Computed values

Cu3MgO4 (space group Pm-3m, No. 221) | PBEsol+D3 (remark: doubtful: it includes the strain energy of another functional's geometry) | energy of mixing from MgO and CuO in the Fm-3m structure -23.23 meV/atom
MgCuO2 (space group P4/mmm) | RPA@r2SCAN | energy of mixing from MgO and CuO in the Fm-3m structure -1.364 meV/atom